## In5Ga3Se4S4 in P1, neutral Se vacancy (site 4 of 4), 32-atom cell, from the pure elements
r2SCAN+D3(BJ) results
energy of formation: 2.31 eV

## TiNi7 in P-6m2, neutral Ni vacancy (site 1 of 3), 24-atom cell
r2SCAN results
near-Fermi-level density of states (DOS, window half-width ≈ 0.4 eV): 1.033 states/eV per atom
spin polarisation in the vicinity of the Fermi level: -57.37 %
M$_{tot}$ per cell: 6.318 μB
largest local spin magnetic moment μ$_{spin}$: 0.719 μB

## orthorhombic silver aluminium oxide, Ga$_{Al}$ center, 1 in 8
r2SCAN results
unit cell dimension a: 5.408 Å
lattice parameter b: 6.988 Å
lattice parameter c: 5.434 Å
average distance from the impurity site to the 4 nearest atoms: 1.835 Å
atomic volume change ΔΩ/Ω$_{0}$: 0.821 %

## monoclinic Nb$_{6}$C$_{5}$, vanadium incorporated on the Nb sublattice (site 1 of 2), 1 in 18
PBEsol results
near-Fermi-level density of states (DOS, window half-width ≈ 0.4 eV): 0.358 states/eV per atom

## La$_{2}$Pt$_{4}$SnSi$_{3}$ in P$\bar{4}$m2, no. 115, La$_{Pt}$ (q = 0) center (site 1 of 3), 30-atom cell, from the pure elements
OFR2 results
remark: doubtful: it includes the strain energy of another functional's geometry
energy of formation: 2.51 eV

## Cu$_{2}$NiZnTe$_{4}$ in I$\bar{4}$2m, no. 121, Cr$_{Cu}$ center, 1 in 8
r2SCAN results
remark: doubtful: the cells may be in different spin or electronic states, so their differences needn't come from the stated change
near-Fermi-level density of states (DOS, window half-width ≈ 0.4 eV): 0.648 states/eV per atom
M$_{tot}$ per cell: 1.847 μB

## infinite-layer SrCuO$_{2}$ in P4/mmm, no. 123, Zn$_{Cu}$ center, 1 in 8
EV93 results
near-Fermi-level density of states (DOS, window half-width ≈ 0.4 eV): 0.157 states/eV per atom

## BaRhO6I in P312, (11-20) surface, 7.9 Å film
mBEEF results
remark: doubtful: it includes the strain energy of another functional's geometry
surface energy: 0.98 J/m2

## perovskite YGaO3 in Pnma, Hf substituting for Y, 25% Hf
HSE06 results
computed maximum gap around the Fermi energy: 4.891 eV
computed ε(lowest unoccupied) − ε(highest occupied): 0.000 eV

## MgNi$_{4}$P$_{2}$ (11$\bar{2}$0) surface in R$\bar{3}$m, no. 166, 5.6 Å film
r2SCAN results
workfunction: 4.63 eV

## Ca$_{3}$PtAl$_{3}$Sn$_{2}$ (10$\bar{1}$0) surface in P$\bar{6}$2m, no. 189, 12.5 Å film
LDA results
workfunction: 3.48 eV

## niobium trisulphide-I, two-dimensional structure, 2 layers
GAM results
E$_{vac}$ − E$_{CBM}$: 4.28 eV

## wolframite-type gallium orthotantalate, Ir$_{Ta}$ center, 1 in 4
vdW-DF2 results
M$_{tot}$ per cell: 2 μB
largest local spin magnetic moment μ$_{spin}$: 0.992 μB

## Au6Si in P4/mmm, Cu substituting for Au (site 2 of 3), 1 in 24
LDA results
remark: doubtful: it includes the strain energy of another functional's geometry
substitution energy E$_{sub}$: 0.03 eV

## La$_{6}$RhCo$_{2}$ in P$\bar{3}$1m, no. 162
PET-OMat-S (machine-learned potential) results
ΔH$_{f}$: -0.24 eV atom⁻¹

## BaH$_{4}$O$_{2}$Br$_{2}$ in C2/c, no. 15, N$_{O}$ center, 1 in 16
DSH results
remark: doubtful: differences from other cells or methods may come from unequal k-meshes, smearings or other settings
largest local spin magnetic moment μ$_{spin}$: 0.650 μB

## V$_{2}$Pt$_{3}$Pd in Cmmm, no. 65
HSE06 results
remark: doubtful: it includes the strain energy of another functional's geometry
ΔH$_{f}$: -0.52 eV atom⁻¹

## CsCr5S8 in C2/m, Cl substituting for S (site 1 of 4), 6.25% Cl
r2SCAN results
remark: not the ground state
unit cell dimension a: 18.15 Å
lattice parameter b: 3.521 Å
lattice parameter c: 8.862 Å
average distance from the impurity site to the 4 nearest atoms: 2.542 Å
atomic volume change ΔΩ/Ω$_{0}$: 0.973 %

## Fr$_{2}$TeS$_{2}$ (110) surface in Cmc2$_{1}$, no. 36, 12.8 Å film
r2SCAN results
computed band gap E$_{g}$: 1.77 eV

## Sc4P2SbAsO16 in Immm
r2SCAN+rVV10 results
computed band gap E$_{g}$: 1.58 eV

## Sc$_{3}$TiN$_{4}$ in Cmmm, no. 65, V$_{Sc}$ (q = 0) center (site 2 of 2), 32-atom cell
HSE06 results
near-Fermi-level density of states (DOS, window half-width ≈ 0.4 eV): 0.078 states/eV per atom

## GeSb2S4 in R3m, neutral Ge-on-S antisite (site 2 of 4), 28-atom cell, from the pure elements
r2SCAN results
remark: doubtful: it includes the strain energy of another functional's geometry
energy of formation: 1.15 eV

## LiO2Cl in P42/ncm, sheet, 2 layers
MVS results
hole effective mass (harmonic mean over directions): 3.171 mₑ

## AcFBrI in R3m, no. 160
LDA (VWN) results
effective mass of electrons: 0.64 mₑ

## In$_{4}$GaAl$_{3}$P$_{8}$ in Pm, no. 6, V$_{Al}$ (q = 0) center (site 1 of 3), 32-atom cell, from the pure elements
PBEsol results
remark: doubtful
energy of formation: 4.60 eV

## MgCd$_{3}$SeTe$_{3}$ (11$\bar{2}$0) surface in P3m1, no. 156, 11.3 Å film
PBEsol results
E$_{vac}$ − E$_{CBM}$: 3.98 eV

## MnTe2 in P-3m1
SCAN+rVV10 results
near-Fermi-level density of states (DOS, window half-width ≈ 0.4 eV): 0.369 states/eV per atom
spin polarisation in the vicinity of the Fermi level: 70.01 %
largest local spin magnetic moment μ$_{spin}$: 3.782 μB
lab value: MnTe2 (cubic, Pa-3): ordered moment 5 μB (for Mn, 4.2 K)

## AlSn$_{4}$ (001) surface in Ccce, no. 68, 13.2 Å film
r2SCAN results
remark: doubtful: it includes the strain energy of another functional's geometry
surface energy: 0.41 J/m2

## MoNi$_{2}$Si$_{3}$ in Pmc2$_{1}$, no. 26, Fe$_{Mo}$ center, 1 in 4
vdW-DF2 results
near-Fermi-level density of states (DOS, window half-width ≈ 0.4 eV): 0.383 states/eV per atom
spin polarisation in the vicinity of the Fermi level: 4.75 %
M$_{tot}$ per cell: 1.473 μB
largest local spin magnetic moment μ$_{spin}$: 1.286 μB

## Ti$_{4}$RuAlN$_{2}$ (11$\bar{2}$0) surface in P$\bar{6}$m2, no. 187, 7.3 Å film
r2SCAN+SOC results
near-Fermi-level density of states (DOS, window half-width ≈ 0.2 eV): 0.656 states/eV per atom

## YFeB in P4/nmm, no. 129, V$_{B}$ (q = 0) center, 24-atom cell
PBEsol results
near-Fermi-level density of states (DOS, window half-width ≈ 0.4 eV): 0.968 states/eV per atom
spin polarisation in the vicinity of the Fermi level: -15.37 %
M$_{tot}$ per cell: 6.82 μB
largest local spin magnetic moment μ$_{spin}$: 1.427 μB

## Ba3Rh in Cmcm
AM05 results
near-Fermi-level density of states (DOS, window half-width ≈ 0.2 eV): 0.806 states/eV per atom